Simulation summary

We ran LAK on an O vacancy in an O-enriched stack of amorphous Al2O3 between W(110) electrodes, 6.2 extra O per nm² (in amorphous Al2O3, 9.5 Å from the outermost electrode layer at interface 2, site with 3 Al nearest neighbours, areal density 8.8×10¹³ cm⁻²) (remark: one site in one model; not checked against measurements) and found that its formation energy at the electrode's Fermi level (against O2 molecules) is 5.99 eV, its scavenging energy to move this site's O into the electrode (negative if favourable) (between the electrode's inner atoms) is 6.77 eV and its energy to move this site's O to the nearer interface (negative if favourable) is 2.01 eV. We ran HSE06 ΔSCF on r2SCAN+rVV10 geometries on a surface O atom (bonded to Si, and to In of the adsorbate; 0.5 Å below the adsorbate-free surface's top heavy atom) beside the adsorbed product of the step In-O-H* + Hf(NMe2)4 → In-O-Hf(NMe2)3* + HNMe2 (earlier: InMe3 binds at O-H and loses Me as CH4, then H2O replaces the grafted group's Me with OH, releasing CH4 (twice)) on α-cristobalite SiO2(101) with 4.9 Q³ silanols/nm² (adsorbed at an areal density of 0.61/nm²) (remark: its lab check passed, but had no case like this; the product may have lower forms) and found that its core-level O 1s binding energy (from the vacuum level of the adsorbate-free surface, calibrated to one measured line) is 536.32 eV and its core-level O 1s binding-energy shift (relative to the substrate's own line) is -1.63 eV. When a single Cu adatom at a close-packed step of fcc Co(100) is calculated with transition-state theory on r2SCAN+rVV10 with RPBE's prefactor (remark: this method missed its lab check on barriers; the prefactor is assumed, and may be tenfold off), the rate per path of descending the step by exchange (25 °C) is 3.0 s⁻¹, the rate per path of descending the step by exchange (100 °C) is 750 s⁻¹, the rate per path of descending the step by exchange (250 °C) is 420000 s⁻¹ and the rate per path of descending the step by exchange (400 °C) is 1.4e+07 s⁻¹. When an N atom (in C8H24N4Ta; bonded to 2 C and Ta; N-C 1.44 to 1.46 Å, N-Ta 2.05 Å) of reacted Ta(NMe2)5 (split into C8H24N4Ta (on Ru) and C2H6N (on Ru)) on bare Ru(0001) (coverage 0.99 per nm²) is calculated with PBEsol ΔSCF on r2SCAN+rVV10 geometries (remark: its lab check passed, but had no case like this; other products may be lower), the core-level N 1s binding energy (from the Fermi level, calibrated to one measured line) is 398.17 eV. We ran r2SCAN on NiCuSb2 (P-3m1) (remark: not checked against measurements) and found that its squared Drude plasma energy (along a) is 44.8 eV² and its squared Drude plasma energy (along c) is 26.9 eV². We ran harmonic transition-state theory on optB88-vdW//rev-vdW-DF2 on PtCl(CO) dissociation into PtCl and CO on the Si-terminated (011) surface of PtSi (lattice axes b < a < c) (remark: the same calculation in rev-vdW-DF2 missed its lab check on barriers) and found that its log10 of the forward rate constant in s⁻¹ (200 °C) is -0.7, its log10 of the forward rate constant in s⁻¹ (300 °C) is 1.6, its log10 of the forward rate constant in s⁻¹ (400 °C) is 3.3 and its log10 of the backward rate constant in s⁻¹ (300 °C, per site at unit coverages) is 9.9. When the reaction Rh(acac)* + H* → Rh* + Hacac* on Al/Rh-terminated RhAl(110) (Hacac: acetylacetone (enol), acac: acetylacetonate) is calculated with rev-vdW-DF2 (remark: this method puts whole depositions too far uphill), the reaction energy (each species adsorbed separately) is 0.86 eV. When the intermediate in the aqueous cleavage of the Si-O bond of Si((CH2)3NH2)(OH)2-OSiH3 (a cluster model of a low-k film or a silane's monolayer) by HF (3 further explicit waters, etchant at 1 mol/L, associative path; at this point: adduct) is calculated with B3LYP-D4/C-PCM, the Si-O distance (bond to the leaving group) is 1.806 Å, the Si-F distance (new bond) is 1.764 Å and the angle between the new bond and the bond to the leaving group is 174 degrees. When P on Si's site in β-Si3N4 (P63/m) (net spin 1 μB at charge -2 and 0 μB at charge -3) is calculated with DD-r2SCAN (remark: it has rearranged away from the named sites; one charge is never the lowest (negative U); such values missed their lab check), the vertical emission energy if radiative (electron capture at charge -2) is 0.29 eV, the vertical photoionization energy (electron release from charge -3) is 3.02 eV, the vertical emission energy if radiative (hole capture at charge -3) is 3.93 eV and the vertical photoionization energy (hole release from charge -2) is 6.66 eV. We ran rev-vdW-DF2//r2SCAN+rVV10 on the reaction O-H* + HfCl4 → O-HfCl3* + HCl at a full inhibitor layer of bis(dimethylamino)dimethylsilane (bound by SiMe2(NMe2)2 + H* → SiC4H12N* + C2H7N; 2.3 per nm²), less one molecule per cell, on hydroxylated m-ZrO2(-111), bridging OH coverage 4.5 nm⁻² (simulation cell cross-section 1.33 nm²) (remark: not checked against measurements) and found that its transition-state energy (relative to the separated reactants) is -1.74 eV, its activation barrier (from the adsorbed state) is 1.01 eV, its shift of the transition-state energy by the inhibitor (inhibited less uninhibited surface, each at its best site) is 0.22 eV, its reaction energy (from the separated reactants to the adsorbed products) is -2.16 eV and its reaction energy (from the separated reactants to the separated products) is -1.83 eV. We ran HSE06 (partly with r2SCAN force constants) + T-matrix on Y substituting for B in cubic BP (charge-neutral defect, Y displaced from the lattice site after relaxation) (remark: not checked against measurements; from a small supercell, whose images affect the defect strongly) and found that its resonant phonon-scattering frequency is 2.5 THz. We ran HSE06-D3//r2SCAN+rVV10 on H2O adsorbed on fluorinated hexagonal La2O3(0001), with 15.0 F per nm² (not dissociated, surface concentration 0.83E14 cm-2) (remark: not checked against measurements; one of several forms of this termination; the surface is metastable, as it has a lower form; a bond of the surface opens) and found that its adsorption energy (negative if bound) is -0.76 eV. When the reaction Mo((CH3)3CN)2(N(CH3)2)2(g) + 8 CH3OH(g) → Mo(s) + 2 HN(CH3)2(g) + 8 HCHO(g) + N2(g) + 8 CH4(g) is calculated with RPBE//rev-vdW-DF2 (remark: this method missed its lab check, putting depositions too far uphill), the electronic reaction energy is 1.66 eV, the reaction free energy with each gas at 1 bar (200 °C) is -6.29 eV, the reaction free energy with each gas at 1 bar (300 °C) is -7.68 eV and the reaction free energy with each gas at 1 bar (400 °C) is -9.05 eV. When a defect pair of the H interstitial and C substituting for O in o-HfO2 (Pca21) (net charge -1, oxygen site of coordination number 4, defect symmetry C1) is calculated with HSE06 at r2SCAN's lattice, the bond length H-C (at the defect) is 1.098 Å. When wurtzite Al0.67Sc0.33N with 16.7% Y on the cation sublattice ((0001) film, in-plane biaxial strain +2%, a single quasi-random Al24Sc16Y8N48 configuration) is calculated with r2SCAN+rVV10 (remark: not checked against measurements), the lattice constant a is 3.472 Å and the lattice constant c is 4.848 Å. When C at the Ir/TaN coincidence phase boundary, (111) plane of Ir against the N-terminated (0001) plane of WC-type TaN (substituting on the most compressed Ir site, one solute atom per 1.02 nm², matched at 16:13 surface cells, rotated by 13.9°, TaN strained by 2.7% and 2.7%) is calculated with r2SCAN (remark: not checked against measurements; an idealized interface, with no sites tried inside the TaN; the solute relaxes over 1 Å off that site), the segregation energy from an interstitial site in bulk Ir (negative if bound) is -0.75 eV. When Ti-doped Pbcn HfO2 (12.5 cat.% Ti) (fully relaxed, single Hf28Ti4O64 SQS) is calculated with r2SCAN+rVV10, the volume per cation site is 35.62 Å³. We ran rev-vdW-DF2 on the reaction CpH* → (Cp)* + H* on Ni/Si-terminated NiSi(111) and found that its C-H distance in the transition state (breaking bond) is 1.46 Å, its magnitude of the transition state's imaginary frequency (rigid slab) is 629 cm-1, its net Bader charge on the adsorbate in the transition state is -1.57 e and its zero-point correction to the forward barrier is -0.16 eV. We ran B2GP-PLYP-D3(BJ)//ωB97X-D3(BJ) on the gas-phase dissociation Mg(iPr)Cl → Mg(iPr) + Cl (remark: not checked against measurements) and found that its bond dissociation energy at 0 K is 4.77 eV. We ran r2SCAN on AlN:Sc (27.1 cat%), layered hexagonal structure with the layers fixed flat (+1% biaxial strain relative to the wurtzite phase's (0001) plane, one Al35Sc13N48 SQS cell) (remark: not checked against measurements) and found that its energy relative to the wurtzite film is 216.9 meV per formula unit. We ran PBEsol (partly with r2SCAN force constants) + T-matrix and Boltzmann transport on substitutional O in diamond cubic Si (Fd-3m) (q = -1, S = 1/2, O displaced into an interstitial-vacancy-like configuration, defect density 1e20 cm⁻³, without electron-phonon scattering) (remark: the same calculation in r2SCAN missed its lab check on dopants that give free carriers; leaves out scattering by the defect's spin or reorientation; from a small supercell, whose images affect the defect strongly; rough, as an atom is too loosely held to be harmonic; sensitive to a small gap between the defect's levels) and found that its lattice thermal conductivity at 300 K (free paths limited by boundaries to 20 nm) is 10.1 W/(m K), its lattice thermal conductivity at 300 K (free paths limited by boundaries to 100 nm) is 16.2 W/(m K) and its lattice thermal conductivity at 300 K (free paths limited by boundaries to 1000 nm) is 22.5 W/(m K). When the gas-phase ion-pair formation e⁻ + Sn(NCO)4 → Sn(NCO)3⁺ + NCO⁻ + e⁻ is calculated with ωB97M-V//ωB97X-D3(BJ) (remark: not checked against measurements), the thermochemical threshold energy at 0 K is 8.63 eV. We ran r2SCAN on an O atom (bonded to 1 Ga and 2 Zn; 3.46 Å from the defect) at an O vacancy (charge 0; the missing O was bonded to 2 In and 1 Zn; nearest metals Zn at 1.6 Å, In at 1.9 Å, In at 2.5 Å, Ga at 3.0 Å and Ga at 3.5 Å) in low-density amorphous structure of InGaZnO4 at 4.75 grams per cubic centimetre (remark: not checked against measurements; a learned potential made the glass; with the core hole its sign may differ) and found that its initial-state O 1s binding-energy shift (relative to its element's mean in the defect-free film) is -0.29 eV and its initial-state O 1s binding-energy shift (relative to the same atom without the defect) is -0.18 eV. We ran r2SCAN on a defect pair of the H interstitial and P substituting for Si in Si2N2O (Cmc21) (charge 0, C1 symmetry, local vibrational mode: the highest of 4, mainly a stretch of P-H) and found that its share of the mode's kinetic energy (on the defect's H) is 0.97 and its share of the mode's kinetic energy (on the defect's P) is 0.03.